imidazole adsorbed on Ru(0001), with a full layer of H in fcc hollows, molecularly adsorbed at 0.99 per nm² / r²SCAN+rVV10 / net QTAIM charge of the adsorbate: 0.04 e / ΔWF on adsorption: -0.30 eV
atomic Cl adsorbed on Ir(111), with a quarter layer of O in fcc hollows (2×2), areal density of adsorbates: 0.98 nm⁻² / r²SCAN+rVV10 / net QTAIM charge of the adsorbate: -0.39 e / ΔWF on adsorption: 0.29 eV / adsorbate magnetic moment, Hirshfeld spin analysis, magnitude: 0.00 Bohr magnetons
(2,4-dimethylpentadienyl)(ethylcyclopentadienyl)ruthenium adsorbed on amorphous Al2O3 with 7.2 OH per nm², molecularly adsorbed at 0.90 per nm² / r²SCAN+rVV10 (remark: one small patch, and a learned potential made the glass; the surface is metastable, as it has a lower form) / net QTAIM charge of the adsorbate: 0.05 e / E_vac(after adsorption) − E_vac(before adsorption): -0.48 eV
cyclo[CH(O)CHCHCHCH] adsorbed on Rh(111) precovered with 9.9 O per nm², 1.01 nm² cell / rev-vdW-DF2 (remark: the layer rearranges into a higher form than its reference, and a lower one may exist; the search may have missed a lower arrangement of the layer) / net atoms-in-molecules (AIM) charge of the adsorbate: -0.18 e / adsorption-induced work function shift Δφ: -1.14 eV / upper end of the adsorbate's harmonic vibrational spectrum: 3127 1/cm
SiH3 adsorbed on Mo(111) / rev-vdW-DF2 / net atoms-in-molecules (AIM) charge of the adsorbate: -0.67 e / adsorption-induced work function change at a coverage of one adsorbate per 1.2 nm²: 0.07 eV / upper end of the adsorbate's harmonic vibrational spectrum: 1427 1/cm
XeF2 adsorbed on amorphous SiO2 with 4.1 OH per nm², coverage 0.69 per nm², intact / r²SCAN+rVV10 (remark: one small patch, and a learned potential made the glass; the surface is metastable, as it has a lower form; at best metastable, as a reacted form is lower in r2SCAN+rVV10) / net QTAIM charge of the adsorbate: 0.00 e / E_vac(after adsorption) − E_vac(before adsorption): -0.04 eV